YbRb3F6 (P21/c)
functional: r2SCAN
distance to the next valence band of its spin: 0.00 eV
distance to the valence top of the other spin: 0.98 eV

GdCsS4 (P4/nbm)
functional: r2SCAN+rVV10
distance to the next valence band of its spin: 0.66 eV